DFT (PBEsol) run on a-Ru60Si15O25, quenched from the melt (remark: its elements have begun to separate, so it may depend on the cell's size; not fully relaxed; a learned potential made the glass) finished: shortest Si–Si nearest-neighbor distance = 2.71 Å, shortest d(Si–O) = 1.59 Å, shortest d(Si–Ru) = 2.26 Å, shortest O–O nearest-neighbor distance = 2.33 Å, shortest d(O–Ru) = 1.89 Å, shortest Ru–Ru nearest-neighbor distance = 2.35 Å